DFT results

Al self-diffusion along the Σ11 (332)[1-10] symmetric tilt grain boundary in fcc Al was studied in RPBE (remark: the same calculation in r2SCAN missed its lab check), where its formation energy of the Al vacancy equals 0.46 eV and its formation energy of the Al self-interstitial equals 0.45 eV.